clean TiN(100) slab versus an a-Si₃N₄ slab with mixed termination (4.3 NH₂ + 4.3 NH per nm²), initial uptake of bis(ethylcyclopentadienyl)ruthenium after the inhibitor trimethoxy(propyl)silane (100 Pa; a layer with a one-molecule gap in each cell wherever it stays), precursor pressure at the surface 10 Pa by transition-state theory on r2SCAN+rVV10 (no better than guessing on published processes) (remark: this method missed its lab check on sticking probabilities; first steps on ideal surfaces, not a film's selectivity; one patch of a glass that a learned potential made; the limits are for a further step that takes 1 s or no time; the slab has a lower form; this approach missed its lab check on selectivity) → lower limit of log10 of the uptake rate on TiN(100) over that on Si3N4 (250 °C) 13.5, lower limit of log10 of the uptake rate on TiN(100) over that on Si3N4 (350 °C) 11.4, upper limit of log10 of the uptake rate on TiN(100) over that on Si3N4 (250 °C) 17.7, upper limit of log10 of the uptake rate on TiN(100) over that on Si3N4 (350 °C) 15.0